Within HSE06, substitutional Mn on the W site next to Se vacancy in freestanding 2H-WSe$_{2}$ monolayer (remark: such sites, shapes and spins missed their lab check) is found to have a distance from the Mn atom to its nearest neighbour, Se (charge +1) of 2.42 Å, a Bader charge of the Mn atom (charge +1) of 0.97 e, a distance from the Mn atom to its nearest neighbour, Se (charge 0) of 2.44 Å, a Bader charge of the Mn atom (charge 0) of 0.94 e, a distance from the Mn atom to its nearest neighbour, Se (charge -1) of 2.44 Å and a Bader charge of the Mn atom (charge -1) of 0.97 e.